r²SCAN run on (001) orthorhombic BaSr2Ga4 surface (Immm), top layer Sr, then Ga finished: mean tensile surface stress (τ_11 + τ_22)/2 = 0.9 N/m
r²SCAN run on (001) triclinic GeV2O6 surface (P-1), top layer O, then V finished: mean tensile surface stress (τ_11 + τ_22)/2 = 0.9 N/m
r²SCAN run on (0001) CrSi2-type tantalum digermanide surface, top layer TaGe2, then TaGe2 finished: mean tensile surface stress (τ_11 + τ_22)/2 = 3.2 N/m
r²SCAN run on (001) alpha-silver difluoride surface, top layer F, then Ag finished: mean tensile surface stress (τ_11 + τ_22)/2 = 0.1 N/m
r²SCAN run on (101) CaBe2Ge2-type YIr2Si2 surface, top layer a half layer of Y, then IrSi finished: mean tensile surface stress (τ_11 + τ_22)/2 = 2.4 N/m
r²SCAN run on (103) tetragonal Y4In2O surface (I4/mmm), top layer a half layer of Y, then In finished: mean tensile surface stress (τ_11 + τ_22)/2 = 0.0 N/m
r²SCAN run on (10-11) rhombohedral Zr5CN4 surface (R-3m), top layer a half layer of Zr, then N, Zr, N, Zr and C finished: mean tensile surface stress (τ_11 + τ_22)/2 = -0.7 N/m
r²SCAN+rVV10 run on (0001) hexagonal BaAuSb surface (P63/mmc), top layer a half layer of Ba, then AuSb finished: mean tensile surface stress (τ_11 + τ_22)/2 = 0.1 N/m